formula  space group  system  theory  result
tetragonal manganese aluminum  P4/mmm, tetragonal  Pt_Al center, on 1 of 16 sublattice sites  PBEsol  lattice constant a 2.707 Å; lattice constant c 3.511 Å; mean distance from the doped site to its 12 nearest neighbours 2.640 Å; change in volume per atom 0.984 %
WSTe  -  freestanding sheet  HSE06  lattice constant a 3.341 Å; lattice constant b 5.740 Å; height between the outermost atoms 3.685 Å
rhombohedral Ba₂Pd₆CuP  R3̄m, rhombohedral  -  r2SCAN  lattice constant a 6.831 Å; lattice constant c 15.29 Å
trigonal SiBi₄Te₇  P3̄m1, trigonal  Sb_Bi center (site 1 of 2), on 1 of 16 sublattice sites  r2SCAN+rVV10  lattice constant a 4.330 Å; lattice constant c 24.44 Å; mean distance from the doped site to its 6 nearest neighbours 3.130 Å; change in volume per atom -0.158 %
rhombohedral InGa₇P₈  R3m, rhombohedral  N_P center (site 8 of 8), on 1 of 24 sublattice sites  HSE06  lattice constant a 3.872 Å; lattice constant c 76.07 Å; mean distance from the doped site to its 4 nearest neighbours 2.062 Å; change in volume per atom -2.202 %
rhombohedral KInH  R3̄m, rhombohedral  Ba_K center, on 1 of 8 sublattice sites  r2SCAN  lattice constant a 5.155 Å; mean distance from the doped site to its 4 nearest neighbours 2.841 Å; change in volume per atom 1.109 %
CsRbTe  P4/nmm  -  r2SCAN  lattice constant a 6.186 Å; lattice constant c 8.767 Å
tetragonal YRh₄NiGa₂  P4/mmm, tetragonal  -  r2SCAN  lattice constant a 4.315 Å; lattice constant c 6.300 Å
hexagonal TaNbInC  P6̄m2, hexagonal  -  r2SCAN  lattice constant a 3.168 Å; lattice constant c 14.44 Å; density 10.61 g/cm³; mean distance to the nearest neighbour 2.393 Å; shortest distance between two atoms 2.174 Å
Ag2HgGeS4  I-42m  P substituting for S, 1 in 16  r2SCAN  lattice constant a 5.629 Å; lattice constant c 11.67 Å; mean distance from the doped site to its 4 nearest neighbours 2.395 Å; change in volume per atom -0.220 %
brownmillerite dicalcium aluminate  -  Ge_Al center (4-fold site), on 1 of 8 sublattice sites  r2SCAN  lattice constant a 14.78 Å; lattice constant b 5.330 Å; lattice constant c 5.203 Å; mean distance from the doped site to its 4 nearest neighbours 1.864 Å; change in volume per atom 0.977 %
Mg2ZnO3  Ama2  -  r2SCAN  lattice constant a 5.587 Å; lattice constant b 7.895 Å; lattice constant c 7.855 Å
rhombohedral Sb₂Se₂Te  R3̄m, rhombohedral  Hg_Sb center, on 1 of 14 sublattice sites  r2SCAN+D3(BJ)  lattice constant a 4.107 Å; lattice constant c 29.80 Å; mean distance from the doped site to its 6 nearest neighbours 3.283 Å; change in volume per atom -0.109 %
BaCu2O2  I41/amd  S substituting for O, 1 in 12  r2SCAN  lattice constant a 5.786 Å; lattice constant c 10.20 Å; mean distance from the doped site to its 2 nearest neighbours 2.095 Å; change in volume per atom 3.703 %
rhombohedral Sc₂BiSe  R3̄m, rhombohedral  -  r2SCAN  lattice constant a 4.025 Å; lattice constant c 20.14 Å
La2PdAu3Ge4  C222  Cu substituting for Au (4-fold site), 1 in 9  PBEsol  lattice constant a 6.152 Å; lattice constant b 6.177 Å; lattice constant c 10.50 Å; mean distance from the doped site to its 4 nearest neighbours 2.443 Å; change in volume per atom -1.074 %
Mg4Zn3  R-3  Ag substituting for Mg (next to 8 Mg and 6 Zn), 1 in 16  r2SCAN  lattice constant a 12.29 Å; lattice constant c 5.702 Å; mean distance from the doped site to its 14 nearest neighbours 3.026 Å; change in volume per atom -1.626 %
tetragonal Pd₁₅AgSn₄  P4/mmm, tetragonal  Bi_Sn center (site 2 of 2), on 1 of 8 sublattice sites  r2SCAN  lattice constant a 4.012 Å; lattice constant c 19.93 Å; mean distance from the doped site to its 12 nearest neighbours 2.867 Å; change in volume per atom 0.747 %
SrPt4As6  C2/c  Te substituting for As (site 1 of 3), 1 in 24  r2SCAN  lattice constant a 8.677 Å; lattice constant b 8.408 Å; lattice constant c 12.08 Å; mean distance from the doped site to its 4 nearest neighbours 2.615 Å; change in volume per atom 1.163 %
cubic U₃Bi₄  I4̄3d, cubic  Sn_Bi center, 12.5% Sn doping  PBEsol  lattice constant a 9.188 Å; mean distance from the doped site to its 9 nearest neighbours 3.256 Å; change in volume per atom -0.906 %
2H-YCuO2  P63/mmc  Mn substituting for Y, 1 in 8  PBEsol  lattice constant a 3.458 Å; lattice constant c 11.25 Å; mean distance from the doped site to its 6 nearest neighbours 2.095 Å; change in volume per atom -3.246 %
tetragonal Hf₂Ge  I4/mcm, tetragonal  Ir_Hf center, on 1 of 16 sublattice sites  r2SCAN  lattice constant a 6.520 Å; lattice constant c 5.316 Å; mean distance from the doped site to its 15 nearest neighbours 3.171 Å; change in volume per atom -1.877 %
orthorhombic Hg₂MgO₃  Cmc2₁, orthorhombic  -  r2SCAN  lattice constant a 10.69 Å; lattice constant b 6.236 Å; lattice constant c 5.586 Å; density 8.445 g/cm³; mean distance to the nearest neighbour 2.055 Å; mean distance from Hg to its 4 nearest neighbours 2.284 Å
tetragonal Mg₃AgIn₁₂  P4/mmm, tetragonal  -  r2SCAN  lattice constant a 4.580 Å; lattice constant c 18.29 Å
hexagonal Y₃CuAl₅  P6̄2m, hexagonal  -  r2SCAN  lattice constant a 6.987 Å; lattice constant c 4.315 Å; density 4.235 g/cm³; mean distance to the nearest neighbour 2.765 Å; shortest distance between two atoms 2.707 Å
orthorhombic Ba₂MgAg₃Zn₄  C222, orthorhombic  Al_Zn center (site 1 of 3), on 1 of 12 sublattice sites  PBEsol  lattice constant a 6.280 Å; lattice constant b 6.344 Å; lattice constant c 11.48 Å; mean distance from the doped site to its 4 nearest neighbours 2.645 Å; change in volume per atom 0.115 %
monoclinic Y₄SiSeS₂  P2/m, monoclinic  Lu_Y center (next to 3 S, 1 Se and 2 Si), on 1 of 16 sublattice sites  r2SCAN  lattice constant a 6.918 Å; lattice constant b 4.006 Å; lattice constant c 6.990 Å; mean distance from the doped site to its 6 nearest neighbours 2.802 Å; change in volume per atom -0.469 %
fergusonite LaNbO4  C2/c  Ag substituting for Nb, 1 in 4  HSE06  lattice constant a 7.155 Å; lattice constant b 11.38 Å; lattice constant c 5.127 Å; mean distance from the doped site to its 4 nearest neighbours 1.975 Å; change in volume per atom -1.626 %
monoclinic Ge₂N₂O  Cm, monoclinic  Ti_Ge center, on 1 of 12 sublattice sites  HSE06  lattice constant a 5.813 Å; lattice constant b 9.429 Å; lattice constant c 5.154 Å; mean distance from the doped site to its 4 nearest neighbours 1.866 Å; change in volume per atom 1.630 %
orthorhombic Ba₂SrPd  Immm, orthorhombic  Cd_Pd center, 20% Cd doping  r2SCAN  lattice constant a 4.717 Å; lattice constant b 6.244 Å; lattice constant c 13.79 Å; mean distance from the doped site to its 6 nearest neighbours 3.346 Å; change in volume per atom 3.670 %
hexagonal BaPd₆Si₄  P6̄m2, hexagonal  -  r2SCAN  lattice constant a 7.097 Å; lattice constant c 4.094 Å
hexagonal WIr₂Pd  P6̄m2, hexagonal  Pt_Pd center, +0.75% (0001) epitaxial strain, dopant fraction 1/9  PBEsol  lattice constant a 2.775 Å; lattice constant c 8.851 Å; mean distance from the doped site to its 12 nearest neighbours 2.786 Å; change in volume per atom 0.059 %